First-principles data

Formula; Space group; Case; Theory; Remark; Result
WTi2VC4; R3m; (11-20) surface, 6.0 Å film; HSE12s; doubtful: it includes the strain energy of another functional's geometry; surface energy γ 3.4 J/m^2
Tl5F3Br2; #12; Cl dopant on a F site (ClF) (4-fold site), 1 in 9; HSE06; -; "calculated largest gap near E_F 2.814 eV; calculated energy gap between occupied and unoccupied states 2.814 eV"
Co2CaN2; #140; -; r2SCAN+rVV10; -; ΔH_f -0.3 eV atom⁻¹
NbWS4; #187; Fe dopant on a Nb site (FeNb), 1 in 4; r²SCAN; doubtful: it includes the strain energy of another functional's geometry; substitution energy E_sub 2.3 eV
B4P3As; P3m1; -; HSE06; -; "lattice constant a 3.225 Å; c-axis length 10.69 Å; volumetric mass density 3.641 g/cm^3; mean nearest-neighbour (NN) spacing 1.973 Å; minimum nearest-neighbour distance 1.959 Å"
CoTe; P4/nmm; Fe substituting for Co, 1 in 16; r²SCAN; doubtful: it includes the strain energy of another functional's geometry; substitution energy E_sub -1.2 eV
TiAl2; I41/amd; Ag substituting for Ti, 1 in 8; r²SCAN; -; density of electronic states g(E) within roughly 0.4 eV on either side of the Fermi level 0.418 states/eV per atom
InAg3; #194; -; v2-sregTM; doubtful; density of electronic states g(E) within roughly 0.4 eV on either side of the Fermi level 0.320 states/eV per atom
rhombohedral barium bismuthate; #148; (11-20) facet, 12.4 Å film; HSE06; -; "mean nearest-neighbour (NN) spacing 2.182 Å; z_max − z_min of the slab's atomic positions 11.46 Å; minimum nearest-neighbour distance 1.978 Å"
Ir2Sc4Si; -; (0001)-cut slab, about 15 Å thick (on the ordered crystal's own axes), with Ti for the outermost Sc; HSE06; -; "density of electronic states g(E) within roughly 0.2 eV on either side of the Fermi level 0.210 states/eV per atom; spin polarisation in the vicinity of the Fermi level -95.57 %; maximum spin magnetic moment on a single atom 0.852 Bohr magnetons"
Sc4RhAu2Ag; R-3m; (10-10) surface, 5.4 Å film; HSE06; -; calculated electronic band gap 0.0 eV
Ir4FeCr4; #44; -; PBEsol; -; "v_t (polycrystal) 3.318 km/s; Debye temperature (elastic) 474.8 K"
Zn3Ir3Mg2; #38; -; r²SCAN; -; density of electronic states g(E) within roughly 0.4 eV on either side of the Fermi level 0.498 states/eV per atom
Cu4AgF8; #12; neutral vacancy on the Cu sublattice (VCu) (site 2 of 2), 26-atom cell; LDA; doubtful: the average over energy may be far from the value at the Fermi level itself, and can even change the other way; "density of electronic states g(E) within roughly 0.4 eV on either side of the Fermi level 0.604 states/eV per atom; spin polarisation in the vicinity of the Fermi level -56.13 %"
PbCaSr2S4; #10; -; DD-RSH-CAM; -; "calculated largest gap near E_F 3.578 eV; calculated energy gap between occupied and unoccupied states 3.578 eV"
TiPt5; Cmmm; (100) surface, 9.7 Å film; HSE06; doubtful: it includes the strain energy of another functional's geometry; surface energy γ 2.3 J/m^2